formula & space group & system & method & remark & work function [eV] & experiment \\
\hline
InSb-IV & Cmcm & (110) surface, 4.3 Å film & MS1 & doubtful: the cells may differ in a second way, such as a distortion that only some of them made, so their differences needn't come from the stated change & 4.66 & InSb (F-43m): work function = 4.75 eV (single crystal, (110) face, n-type) \\
tetragonal BaNiAuP & P4/nmm & (100)-oriented surface, film 5.8 angstroms in thickness & HISS & doubtful & 3.10 & - \\
Gd2AgZn & P4/mmm & (110) surface, 5.1 Å film & DFT (r2SCAN) & - & 3.33 & - \\
orthorhombic PtNi$_{2}$B & Cmcm & (010)-oriented surface, film 8.3 angstroms in thickness & r²SCAN+rVV10 & - & 5.32 & - \\
orthorhombic chromium(III) oxide (Cr$_{2}$O$_{3}$) & Immm & (010)-oriented surface, film 5.8 angstroms in thickness & SOGGA & not the ground state & 4.05 & Cr2O3 (R-3c): work function = 5 eV (photoemission spectroscopy) \\
Sc2CoSi2 & P4/mbm & (100) surface, 9.1 Å film & hybrid DFT (HSE06) & - & 3.50 & - \\
FeCo4 & P-3m1 & (10-11) surface, 8.5 Å film & hybrid DFT (HSE06) & - & 4.50 & - \\
orthorhombic Sr$_{3}$Zn$_{2}$Sn$_{2}$ & Immm & (010)-oriented surface, film 12.0 angstroms in thickness & hybrid DFT (HSE06) & - & 3.40 & - \\
cubic MnCu$_{2}$Ga & Fm$\bar{3}$m & (110)-oriented surface, film 8.3 angstroms in thickness & hybrid DFT (HSE06) & - & 4.44 & - \\
orthorhombic TiCoGe & Pnma & (100)-oriented surface, film 9.2 angstroms in thickness & DFT (PBEsol) & - & 2.98 & - \\
ZrAuAl2 & - & (001) film, about 13 Å thick (on the ordered crystal's own axes), with In for the outermost Al & hybrid DFT (HSE06) & - & 4.09 & - \\
orthorhombic RhPtPd$_{2}$Ga$_{2}$ & Pmc2$_{1}$ & (110)-oriented surface, film 10.8 angstroms in thickness & SG4 & - & 4.65 & - \\
Nb5Al3 & I4/mcm & (101) surface, 4.5 Å film & DFT (r2SCAN) & - & 3.97 & - \\
trigonal Co$_{3}$CuAl$_{2}$ & P3m1 & (11$\bar{2}$0)-oriented surface, film 7.8 angstroms in thickness & DFT (r2SCAN) & doubtful & 4.37 & - \\
Hf2ZrIrN & Cmcm & (110) surface, 6.2 Å film & DFT (PBEsol) & - & 3.09 & - \\
Ti6GaN & - & (11-20) film, about 12 Å thick (on the ordered crystal's own axes), with Hf for the outermost Ti & DFT (r2SCAN) & - & 3.58 & - \\
ScTiIr & - & (001)-cut slab, thickness: approx. 8 Å, indexing: ordered cell, substitution: Y for outermost Sc & DFT (r2SCAN) & doubtful & 2.98 & - \\
half-Heusler TmAuSn & - & (110)-oriented surface, film 4.7 angstroms in thickness & DFT (r2SCAN) & - & 3.64 & - \\
trigonal Pt$_{2}$Al$_{3}$ & P$\bar{3}$m1 & (11$\bar{2}$0)-oriented surface, film 6.3 angstroms in thickness & DFT (PBEsol) & - & 4.74 & - \\
orthorhombic Mg$_{4}$La$_{2}$PtAg & Amm2 & (010)-oriented surface, film 6.6 angstroms in thickness & hybrid DFT (HSE06) & - & 3.17 & - \\
tetragonal Sc$_{4}$PdAg$_{3}$ & P4/mmm & (110)-oriented surface, film 11.8 angstroms in thickness & DFT (r2SCAN) & - & 3.56 & - \\
hexagonal MnFe$_{3}$ & P6$_{3}$/mmc & (0001)-oriented surface, film 5.8 angstroms in thickness & hybrid DFT (HSE06) & - & 4.59 & - \\
cubic NbRuNiAl & F$\bar{4}$3m & (110)-oriented surface, film 8.6 angstroms in thickness & HISS & - & 4.41 & - \\
monoclinic MnFeS$_{3}$ & P2$_{1}$/m & (110)-oriented surface, film 11.2 angstroms in thickness & DFT (PBEsol) & doubtful & 4.38 & - \\
monoclinic Pb$_{5}$CdSe$_{6}$ & C2/m & (010)-oriented surface, film 6.4 angstroms in thickness & DFT (PBEsol) & doubtful & 4.45 & - \\
HfAgGe2 & P4/nmm & (100) surface, 7.7 Å film & hybrid DFT (HSE06) & - & 4.55 & - \\
cubic LiZrRhPb & F$\bar{4}$3m & (110)-oriented surface, film 6.9 angstroms in thickness & r²SCAN+SOC & - & 3.16 & - \\
tetragonal Sc$_{5}$SnBi$_{4}$ & I4/m & (110)-oriented surface, film 6.6 angstroms in thickness & DFT (r2SCAN) & - & 4.47 & - \\
tetragonal MnAg$_{3}$Se$_{4}$ & I$\bar{4}$2m & (100)-oriented surface, film 14.6 angstroms in thickness & AM05 & - & 5.37 & - \\
cubic LaYAgCu & F$\bar{4}$3m & (110)-oriented surface, film 7.6 angstroms in thickness & MS-PBEl & - & 2.90 & - \\
RhCu2 & P-3m1 & (0001) surface, 6.3 Å film & DFT (r2SCAN) & - & 5.05 & - \\
tetragonal Zr$_{3}$In$_{2}$Al & P4/mmm & (110)-oriented surface, film 4.4 angstroms in thickness & hybrid DFT (HSE06) & - & 3.69 & - \\